| formula | system | theory | remark | average Bader charge of the cations in cation plane 1 [e] | average Bader charge of the cations in cation plane 2 [e] | average Bader charge of the cations in cation plane 3 [e] | average Bader charge of the cations in cation plane 4 [e] | average Bader charge of the cations in cation plane 5 [e] | average Bader charge of the cations in cation plane 6 [e] |
|---|---|---|---|---|---|---|---|---|---|
| short-circuited Ru(0001)/Hf0.5Zr0.5O2(111)/Ru(0001) capacitor with a polar Pca2_1 film | 6 cation planes thick, ordered alloy, hcp Ru strained to fit the film, abrupt single-domain model, polarization counted from cubic fluorite, polarized from bottom to top, with one O vacancy just above cation plane 5 from the bottom (by its place in the cubic fluorite), on a site that is fourfold in the bulk, one per 45 Å², neutral cell, planes counted from the interface that the polarization points away from | r2SCAN+rVV10 | not checked against measurements | 2.56 | 2.67 | 2.67 | 2.67 | 2.64 | 2.39 |